DFT results

Q: What does r2SCAN give for the (101) facet of tetragonal AlAg2BO4 [I-4] (terminated by Ag over O, from the bulk band edges)?
A: The ionisation energy is 5.3 eV.

Q: What does r²SCAN+U give for the (10-10) facet of trigonal Fe4SrBaO8 [P-31m] (terminated by Fe2O3 over Fe2O3, from the bulk band edges)?
A: The ionisation energy is 7.4 eV.

Task: estimate the r2SCAN result for the (101) surface of Mg2CoH5 [P4/nmm] (ending in Mg2H3 over 2 H, from the bulk band edges).
Answer: ionisation energy 3.1 eV

Task: estimate the HSE06 result for the (010) surface of CsYP2O7 [P21/c] (ending in O over O, O and O, from the bulk band edges).
Answer: ionisation energy 8.2 eV

Q: What does r²SCAN+rVV10 give for the (11-20) surface of HgCd4S5 [R3m] (ending in HgCd4S5 over HgCd4S5, from the bulk band edges)?
A: The ionisation energy is 6.1 eV.

Q: What does HSE06 give for the (001) surface of perovskite YGaO3 [Pnma] (ending in O over 2 O and Y, from the bulk band edges)?
A: The ionisation energy is 6.9 eV.

Q: What does r2SCAN give for the (100) surface of Ba2Cd(HPO4)2(H2PO4)2 [P21/c] (ending in HO (out of HO2) over H, half a plane of O, half a plane of O, P, O (out of HO2) and H, from the bulk band edges)?
A: The ionisation energy is 7.8 eV.

Q: What does r²SCAN+rVV10 give for the (111) facet of cubic LuLiCs2Cl6 [Fm-3m] (terminated by half a layer of Li over CsCl3, from the bulk band edges)?
A: The ionisation energy is 6.8 eV.